At the PBEsol level, Al (space group Fm-3m) (in compression along [110], other stresses relaxed) (remark: past the peak, where the crystal may have given way; past the first instability in r2SCAN) shows a true stress in compression at 26% strain of 116.0 GPa.
At the PBEsol level, Mo (space group Im-3m) (in compression along [111], other stresses relaxed) (remark: past the first instability in r2SCAN) shows a true stress in compression at 24% strain of 214.7 GPa, a true stress in compression at 26% strain of 261.9 GPa, a true stress in compression at 28% strain of 317.3 GPa and a true stress in compression at 30% strain of 385.2 GPa.
According to PBEsol, tungsten (space group Im-3m) (under uniaxial compression along [111], all other stress components relaxed) (remark: past the first instability in r2SCAN) has a true stress in compression at 18% strain of 172.7 GPa, a true stress in compression at 20% strain of 208.9 GPa, a true stress in compression at 22% strain of 254.4 GPa, a true stress in compression at 24% strain of 313.8 GPa, a true stress in compression at 26% strain of 384.1 GPa and a true stress in compression at 28% strain of 464.0 GPa.
According to r2SCAN, NiAl (space group Pm-3m) (in compression along [110], other stresses relaxed) has a true stress in compression at 0.8% strain of 1.77 GPa, a true stress in compression at 2% strain of 4.36 GPa, a true stress in compression at 4% strain of 8.21 GPa, a true stress in compression at 6% strain of 11.8 GPa, a true stress in compression at 8% strain of 14.4 GPa and a true stress in compression at 10% strain of 16.1 GPa.